Compound & System & Functional & Remark & Result \\
\hline
α-quartz silicon(IV) oxide & magnesium substituting for silicon adjacent to tin substituting for silicon, global-minimum configuration found for each charge state & r2SCAN & not checked against measurements & trace of the relaxation volume tensor for q = -1, EF at the VBM 19.0 Å³; relaxation volume (charge state -1, electron reservoir at the CBM) 4.1 Å³ \\
baddeleyite-type hafnium dioxide & calcium substituting for hafnium adjacent to fluorine substituting for oxygen, charge 0, spin 1/2, on the O site with 3 Hf at a mean 2.08 Å, about C1 symmetry, nucleus: F with 2 Hf at 2.09 to 2.22 Å and 1 Ca at 2.23 Å, part of the defect, 2.94 Å from the atom with the most spin & HSE06 & this charge is never the stable one; in a test radical the isotropic part was over 25% off the all-electron value & isotropic part of the fluorine-19 hyperfine coupling 0.22 MHz; anisotropic ¹⁹F hyperfine constant b (A∥ = a + 2b) 3.05 MHz \\